First-principles data

crystal	symmetry	case	measured	functional	result
ZnSe (zinc selenide)	P4₂/mnm, #136	substitutional phosphorus impurity at the selenium site, 1 out of 16	undoped ZnSe (F-43m): band gap = 2.8 eV (bulk)	r²SCAN	calculated widest DOS gap near the Fermi level EF 1.964 eV; calculated E_gap (HOMO-LUMO) 0.000 eV
(100)-oriented CuAuNi₂ surface	I4̄m2, #119	7.3 Å thin film	-	BEEF-vdW	magnetization M 0.23 μB per atom